Task: estimate the DFT (r2SCAN) result for a single oxygen vacancy with an added NH unit near the amorphous La2O3/amorphous SiO2 heterointerface (within non-crystalline La2O3, 1.8 Å from interface no. 1) (remark: one site in one model; a lower electronic state wasn't relaxed; the passivant doesn't stay bonded at the defect; its depth differs with its charge; not checked against measurements).
Answer: binding energy with respect to the gas-phase NH radical (positive when bound) for EF at the conduction band edge of amorphous La2O3 7.69 eV